First-principles data

Task: estimate the r²SCAN shifted to the HSE06 gap result for Sr4HfN4 in P-1.
Answer: refractive index at 589 nm (at 30° from a) 2.49, refractive index at 589 nm (at 56° from c) 2.52 and refractive index at 589 nm (at 41° from b) 2.62